## MgZrPd2 (P4/mmm)
LDA results
remark: doubtful: it includes the strain energy of another functional's geometry
formation energy: -0.7 eV/atom

## Ni3AuSb8 (nickel gold antimonide) (R-3), (0001) slab, 10.9-Å-thick slab
r2SCAN results
mean distance to the nearest neighbour: 2.540 Å
distance between the film's outermost nuclei: 9.773 Å
shortest distance between two atoms: 2.479 Å

## chalcopyrite ZnGeP2 (I-42d), Cr substituting for Zn, 1 in 8
r2SCAN results
calculated widest gap near the Fermi level: 0.384 eV
calculated gap between filled and empty levels: 0.000 eV
measured: undoped ZnGeP2 (I-42d): band gap 2.2 eV

## ScNbO4 (scandium niobium oxide) (I41/a)
r2SCAN results
mean electron effective mass: 1.84 m_e